First-principles data

Within r²SCAN + dilute-defect thermodynamics, Ni2Si (#62) (Si excess of 0.2 at.%) (remark: this method missed its lab check on diffusion in compounds) is found to have an effective activation energy for Ni vacancy-mediated diffusion along the a axis at 300 °C (formation + migration) of 1.40 eV, an effective activation energy for diffusion along a via the Si antisite-vacancy pair at 300 °C (formation + migration) of 1.11 eV, a total effective diffusion barrier (formation + migration) for Ni_i along [100] at 300 °C of 4.46 eV and a total effective diffusion barrier (formation + migration) for Si_i along [100] at 300 °C of 3.52 eV.
Within r²SCAN + dilute-defect thermodynamics, Al3Ni (#62) (Ni excess of 0.2 at.%) (remark: this method missed its lab check on diffusion in compounds; a lower path may exist) is found to have a c-axis effective activation energy for diffusion mediated by Ni vacancies at 300 °C, E_f + E_m of 4.68 eV, an E_a = E_f + E_m for diffusion along [001] mediated by Al antisite-vacancy pairs at 300 °C, effective value of 7.63 eV and an E_a = E_f + E_m for diffusion along [001] mediated by Ni antisite-vacancy pairs at 300 °C, effective value of 2.28 eV.